DFT results

tetragonal Si3C (P-4m2) | r²SCAN | absorptive part of the interband relative permittivity at 3 eV: 2.4 | absorptive part of the interband relative permittivity at 5 eV: 23
orthorhombic YMg4Al2 (Cmmm) | r²SCAN | absorptive part of the interband relative permittivity at 0.5 eV: 49 | absorptive part of the interband relative permittivity at 0.75 eV: 40 | absorptive part of the interband relative permittivity at 1 eV: 37 | absorptive part of the interband relative permittivity at 1.25 eV: 33 | absorptive part of the interband relative permittivity at 1.5 eV: 34 | absorptive part of the interband relative permittivity at 2 eV: 25
Ge5SeS4 (C2/m) | r²SCAN | absorptive part of the interband relative permittivity at 0.5 eV: 7.0 | absorptive part of the interband relative permittivity at 0.75 eV: 13 | absorptive part of the interband relative permittivity at 1 eV: 18 | absorptive part of the interband relative permittivity at 1.25 eV: 25 | absorptive part of the interband relative permittivity at 1.5 eV: 37 | absorptive part of the interband relative permittivity at 2 eV: 42
CaRh2Si2 (I4/mmm) | r²SCAN | absorptive part of the interband relative permittivity at 0.5 eV: 23 | absorptive part of the interband relative permittivity at 0.75 eV: 30 | absorptive part of the interband relative permittivity at 1 eV: 28 | absorptive part of the interband relative permittivity at 1.25 eV: 18 | absorptive part of the interband relative permittivity at 1.5 eV: 21 | absorptive part of the interband relative permittivity at 2 eV: 15
B2 IrGa | r²SCAN | absorptive part of the interband relative permittivity at 0.5 eV: 20 | absorptive part of the interband relative permittivity at 0.75 eV: 26 | absorptive part of the interband relative permittivity at 1 eV: 25 | absorptive part of the interband relative permittivity at 1.25 eV: 24 | absorptive part of the interband relative permittivity at 1.5 eV: 21 | absorptive part of the interband relative permittivity at 2 eV: 16
monoclinic Ag3Zn8 (C2/m) | r²SCAN | absorptive part of the interband relative permittivity at 3 eV: 8.8 | absorptive part of the interband relative permittivity at 5 eV: 2.4
trigonal LaScNi2Si2 (P-3m1) | r²SCAN | absorptive part of the interband relative permittivity at 0.5 eV: 26 | absorptive part of the interband relative permittivity at 0.75 eV: 23 | absorptive part of the interband relative permittivity at 1 eV: 21 | absorptive part of the interband relative permittivity at 1.25 eV: 13 | absorptive part of the interband relative permittivity at 1.5 eV: 15 | absorptive part of the interband relative permittivity at 2 eV: 13
orthorhombic BaIn (Pmma) | r²SCAN | absorptive part of the interband relative permittivity at 3 eV: 11 | absorptive part of the interband relative permittivity at 5 eV: 3.2
monoclinic BaRuGe2 (P21/m) | r²SCAN | absorptive part of the interband relative permittivity at 3 eV: 9.7 | absorptive part of the interband relative permittivity at 5 eV: 7.1
Sc2ZnC (P63/mmc) | r²SCAN | absorptive part of the interband relative permittivity at 3 eV: 7.7 | absorptive part of the interband relative permittivity at 5 eV: 5.0
tetragonal IrPd2Al3 (P4/mmm) | r²SCAN | absorptive part of the interband relative permittivity at 3 eV: 8.2 | absorptive part of the interband relative permittivity at 5 eV: 6.4
orthorhombic MgZn4 (Cmcm) | r²SCAN | absorptive part of the interband relative permittivity at 3 eV: 8.6 | absorptive part of the interband relative permittivity at 5 eV: 1.4
orthorhombic Sc5TaRu6 (Cmmm) | r²SCAN | absorptive part of the interband relative permittivity at 0.5 eV: 32 | absorptive part of the interband relative permittivity at 0.75 eV: 14 | absorptive part of the interband relative permittivity at 1 eV: 5.6 | absorptive part of the interband relative permittivity at 1.25 eV: 4.1 | absorptive part of the interband relative permittivity at 1.5 eV: 9.5 | absorptive part of the interband relative permittivity at 2 eV: 15
tetragonal VMnB4 (I-4m2) | r²SCAN | absorptive part of the interband relative permittivity at 0.5 eV: 61 | absorptive part of the interband relative permittivity at 0.75 eV: 49 | absorptive part of the interband relative permittivity at 1 eV: 39 | absorptive part of the interband relative permittivity at 1.25 eV: 32 | absorptive part of the interband relative permittivity at 1.5 eV: 28 | absorptive part of the interband relative permittivity at 2 eV: 23
orthorhombic Y2CoGa (Amm2) | r²SCAN | absorptive part of the interband relative permittivity at 0.5 eV: 59 | absorptive part of the interband relative permittivity at 0.75 eV: 44 | absorptive part of the interband relative permittivity at 1 eV: 30 | absorptive part of the interband relative permittivity at 1.25 eV: 24 | absorptive part of the interband relative permittivity at 1.5 eV: 23 | absorptive part of the interband relative permittivity at 2 eV: 17
cubic ScGe3 (Pm-3m) | r²SCAN | absorptive part of the interband relative permittivity at 0.5 eV: 95 | absorptive part of the interband relative permittivity at 0.75 eV: 43 | absorptive part of the interband relative permittivity at 1 eV: 36 | absorptive part of the interband relative permittivity at 1.25 eV: 50 | absorptive part of the interband relative permittivity at 1.5 eV: 43 | absorptive part of the interband relative permittivity at 2 eV: 29
Y2Al3Si4 (Cmce) | r²SCAN | absorptive part of the interband relative permittivity at 3 eV: 24 | absorptive part of the interband relative permittivity at 5 eV: 8.0
ScCu4Zn (F-43m) | r²SCAN | absorptive part of the interband relative permittivity at 3 eV: 11 | absorptive part of the interband relative permittivity at 5 eV: 6.5
tetragonal SrMg2In2 (P4/nmm) | r²SCAN | absorptive part of the interband relative permittivity at 3 eV: 13 | absorptive part of the interband relative permittivity at 5 eV: 2.8
orthorhombic CuPtSnS4 (Imma) | r²SCAN | absorptive part of the interband relative permittivity at 0.5 eV: 18 | absorptive part of the interband relative permittivity at 0.75 eV: 14 | absorptive part of the interband relative permittivity at 1 eV: 3.8 | absorptive part of the interband relative permittivity at 1.25 eV: 1.6 | absorptive part of the interband relative permittivity at 1.5 eV: 3.3 | absorptive part of the interband relative permittivity at 2 eV: 8.4
tetragonal Sr2Pt3Ga4Al (P-4m2) | r²SCAN | absorptive part of the interband relative permittivity at 3 eV: 6.7 | absorptive part of the interband relative permittivity at 5 eV: 5.9
Co4NiRhIr2 (P4/mmm) | r²SCAN | absorptive part of the interband relative permittivity at 0.5 eV: 119 | absorptive part of the interband relative permittivity at 0.75 eV: 67 | absorptive part of the interband relative permittivity at 1 eV: 46 | absorptive part of the interband relative permittivity at 1.25 eV: 40 | absorptive part of the interband relative permittivity at 1.5 eV: 34 | absorptive part of the interband relative permittivity at 2 eV: 26
orthorhombic Li6CdTl5 (Immm) | r²SCAN | absorptive part of the interband relative permittivity at 0.5 eV: 80 | absorptive part of the interband relative permittivity at 0.75 eV: 46 | absorptive part of the interband relative permittivity at 1 eV: 46 | absorptive part of the interband relative permittivity at 1.25 eV: 32 | absorptive part of the interband relative permittivity at 1.5 eV: 17 | absorptive part of the interband relative permittivity at 2 eV: 6.4
MgZr2Ir3 (P4/mmm) | r²SCAN | absorptive part of the interband relative permittivity at 3 eV: 15 | absorptive part of the interband relative permittivity at 5 eV: 14
AcAlIO6 (P312) | r²SCAN | absorptive part of the interband relative permittivity at 0.5 eV: 0.00 | absorptive part of the interband relative permittivity at 0.75 eV: 0.00 | absorptive part of the interband relative permittivity at 1 eV: 0.00 | absorptive part of the interband relative permittivity at 1.25 eV: 0.00 | absorptive part of the interband relative permittivity at 1.5 eV: 0.00 | absorptive part of the interband relative permittivity at 2 eV: 0.00
tetragonal MgHfNi2 (P4/mmm) | r²SCAN | absorptive part of the interband relative permittivity at 0.5 eV: 51 | absorptive part of the interband relative permittivity at 0.75 eV: 21 | absorptive part of the interband relative permittivity at 1 eV: 16 | absorptive part of the interband relative permittivity at 1.25 eV: 13 | absorptive part of the interband relative permittivity at 1.5 eV: 9.9 | absorptive part of the interband relative permittivity at 2 eV: 10
cubic ZrRhPtIn (F-43m) | r²SCAN | absorptive part of the interband relative permittivity at 0.5 eV: 47 | absorptive part of the interband relative permittivity at 0.75 eV: 49 | absorptive part of the interband relative permittivity at 1 eV: 35 | absorptive part of the interband relative permittivity at 1.25 eV: 13 | absorptive part of the interband relative permittivity at 1.5 eV: 8.4 | absorptive part of the interband relative permittivity at 2 eV: 11
orthorhombic MgZn6Ga6 (Immm) | r²SCAN | absorptive part of the interband relative permittivity at 3 eV: 8.9 | absorptive part of the interband relative permittivity at 5 eV: 1.7
orthorhombic BaAg7Zn5 (Imm2) | r²SCAN | absorptive part of the interband relative permittivity at 0.5 eV: 116 | absorptive part of the interband relative permittivity at 0.75 eV: 66 | absorptive part of the interband relative permittivity at 1 eV: 47 | absorptive part of the interband relative permittivity at 1.25 eV: 35 | absorptive part of the interband relative permittivity at 1.5 eV: 23 | absorptive part of the interband relative permittivity at 2 eV: 12
hexagonal trinickel silicide (P63/mmc) | r²SCAN | absorptive part of the interband relative permittivity at 3 eV: 8.5 | absorptive part of the interband relative permittivity at 5 eV: 8.0
Cu5AgAu4 (Pmmm) | r²SCAN | absorptive part of the interband relative permittivity at 3 eV: 6.7 | absorptive part of the interband relative permittivity at 5 eV: 4.7
monoclinic MgCo4Ga11 (P2/m) | r²SCAN | absorptive part of the interband relative permittivity at 0.5 eV: 17 | absorptive part of the interband relative permittivity at 0.75 eV: 19 | absorptive part of the interband relative permittivity at 1 eV: 21 | absorptive part of the interband relative permittivity at 1.25 eV: 20 | absorptive part of the interband relative permittivity at 1.5 eV: 17 | absorptive part of the interband relative permittivity at 2 eV: 20